At the r²SCAN level, P on In's site next to a vacancy of In in zinc-blende InP (F-43m) (remark: P_In–v_In can rearrange into a lower defect) shows a lowest energy found relative to the nearest pair (charge -1, 5.91 Å apart) of 0.57 eV.

According to r²SCAN, C on N's site next to In on Ga's site in wurtzite GaN (P63mc) has a lowest energy found relative to the nearest pair (charge -1, 3.23 Å apart) of -0.21 eV, a lowest energy found relative to the nearest pair (charge -1, 3.73 Å apart) of -0.13 eV, a lowest energy found relative to the nearest pair (charge -1, 3.74 Å apart) of -0.11 eV and a lowest energy found relative to the nearest pair (charge -1, 4.54 Å apart) of -0.06 eV.

At the r²SCAN level, the In-Se pair (In_Ga–Se_As) in GaAs shows a lowest energy found relative to the nearest pair (charge +1, 4.7 Å apart) of 0.10 eV.

According to r²SCAN, the Zn-Zr pair (Zn_Al–Zr_Al) in alpha-Al2O3 has a lowest energy found relative to the nearest pair (charge 0, 3.85 Å apart) of 0.33 eV.

At the r²SCAN level, As on Te's site next to Ga on Cd's site in zinc-blende CdTe (F-43m) shows a lowest energy found relative to the nearest pair (charge 0, 5.44 Å apart) of 0.37 eV.

According to r²SCAN, N on O's site next to Nb on Hf's site in monoclinic HfO2 (P21/c) has a lowest energy found relative to the nearest pair (charge 0, 3.84 Å apart) of 0.49 eV, a lowest energy found relative to the nearest pair (charge 0, 4.02 Å apart) of 0.50 eV, a lowest energy found relative to the nearest pair (charge 0, 4.24 Å apart) of 0.52 eV, a lowest energy found relative to the nearest pair (charge 0, 4.36 Å apart) of 0.53 eV, a lowest energy found relative to the nearest pair (charge 0, 4.45 Å apart) of 0.49 eV and a lowest energy found relative to the nearest pair (charge 0, 4.49 Å apart) of 0.42 eV.

At the r²SCAN level, the Zn-vacancy pair (Zn_In–V_O) in c-In2O3 shows a lowest energy found relative to the nearest pair (charge +1, 3.83 Å apart) of 0.69 eV, a lowest energy found relative to the nearest pair (charge +1, 4.03 Å apart) of 0.75 eV, a lowest energy found relative to the nearest pair (charge +1, 4.28 Å apart) of 0.78 eV, a lowest energy found relative to the nearest pair (charge +1, 4.3 Å apart) of 0.78 eV, a lowest energy found relative to the nearest pair (charge +1, 4.31 Å apart) of 0.71 eV and a lowest energy found relative to the nearest pair (charge +1, 4.34 Å apart) of 0.69 eV.

According to r²SCAN, the Al-P pair (Al_C–P_C) in diamond (C) has a lowest energy found relative to the nearest pair (charge 0, 2.52 Å apart) of -1.90 eV, a lowest energy found relative to the nearest pair (charge 0, 2.95 Å apart) of -1.59 eV and a lowest energy found relative to the nearest pair (charge 0, 3.56 Å apart) of -1.36 eV.